| Compound | System | Theory | Remark | Result |
|---|---|---|---|---|
| O vacancy with added 2 H near the interface of amorphous SiO2 on amorphous InGaZnO4 (model 2) | 1.2 Å from interface 1 on the amorphous InGaZnO4 side | r²SCAN | one site in one model; the passivant doesn't stay bonded at the defect; the defect moves or rebonds away from this site; this method missed its lab check | harmonic O-H stretch wavenumber (charge state +4) 2839 cm-1; harmonic O-D stretch wavenumber (charge state +4) 2067 cm-1 |
| hydrogen interstitial (H_i) in a-In-Al-Zn-O with In:Al:Zn = 3:1:2 | charge +1, hydroxyl O bonded to Zn at 2.01 Å and In at 2.24 and 2.26 Å, next O at 1.78 Å from H | r²SCAN | a learned potential made the glass; this method's wavenumbers just missed their lab check | harmonic O-H stretch wavenumber 3271 cm-1; O-H bond length 0.989 Å; Bader charge of H 0.62 e |
| hydrogen interstitial (H_i) in a-In-Mg-Zn-O with In:Mg:Zn = 3:1:2 | +1 charge, hydroxyl H on an O linked to In at 2.06, 2.10 Å, next O at 1.43 Å from H | r²SCAN | a learned potential made the glass; this method's wavenumbers just missed their lab check | harmonic O-H stretch wavenumber 2382 cm-1; O-H bond length 1.033 Å; Bader charge of H 0.62 e |
| hydrogen interstitial (H_i) in a-In-Sn-Zn-O with In:Sn:Zn = 1:1:1 | charge state -1, present as –OH, cation shell of O: Zn (2.03 Å), Sn (2.10 Å), Zn (2.18 Å), second O neighbor of H at 1.57 Å | r²SCAN | a learned potential made the glass; this method's wavenumbers just missed their lab check | harmonic O-H stretch wavenumber 2849 cm-1; O-H bond length 1.008 Å; Bader charge of H 0.62 e |
| interstitial H in amorphous In-W-O with an In/W atomic ratio of 14/1 | charge +1, H bonded to an O whose In neighbours lie at 2.15, 2.24, 2.31 Å, next O at 1.49 Å from the H | r²SCAN | a learned potential made the glass; this method's wavenumbers just missed their lab check | harmonic O-H stretch wavenumber 2592 cm-1; O-H bond length 1.020 Å; Bader charge of H 0.61 e |